Simulation summary

With HSE06, we obtain for the (100) SnSeTe surface (space group No. 12) (film thickness 5.8 Å) (remark: doubtful) an electron affinity of 5.23 eV.

Calculations on the (001) scandium sesquiselenide surface (space group No. 70) (film thickness 17.1 Å) with N12 yield an electron affinity of 4.15 eV.

With r2SCAN, we obtain for the (100) BPSe4 surface (space group No. 82) (film thickness 5.6 Å) an electron affinity of 4.27 eV.

Calculations on a neutral Te vacancy in a sheet of WSTe (48-atom cell) with HISS (remark: doubtful) yield an electron affinity of 4.78 eV.